{"compound": "NaCsGeCl6", "space_group": "F-43m, #216", "system": "-0.8% biaxial strain in the (110) plane", "method": "HSE06@PBE", "theoretical smallest direct gap [eV]": 2.794}
{"compound": "KNaLi2Se2", "space_group": "P4mm, #99", "system": "+2% biaxial strain in the (001) plane, other dimensions held", "method": "PBE0@PBE", "theoretical smallest direct gap [eV]": 3.604}
{"compound": "LaAgSTe", "space_group": "P2_1/c, #14", "method": "WC", "theoretical smallest direct gap [eV]": 0.646}
{"compound": "MgS", "space_group": "R3m", "method": "PBE+D3(BJ)", "theoretical smallest direct gap [eV]": 3.491}